Computed values

[r2SCAN+U] MnGa(PO4)2 (#2): density = 4.10 g/cm³, energy above competing phases = 20 meV/atom
[DFT-r2SCAN] CaIrZn3 (#129): energy of formation = -0.4 eV per atom
[DFT-r2SCAN] Zr3GaN (#63): energy of formation = -1.2 eV per atom
[DFT-r2SCAN] chalcopyrite BeSiAs2 (#122): static permittivity that screens a point charge = 10.6